crystal, space group, method, formation energy [eV/atom]
orthorhombic ThCu6Al6, Immm, r2SCAN, -0.34
Rh2Se3, Pbcn, r2SCAN+rVV10, -0.52